[MACE-MPA-0 (machine-learned potential)] O₂SnZn in R3m, rhombohedral: mean atomic volume = 16.6 Å3/atom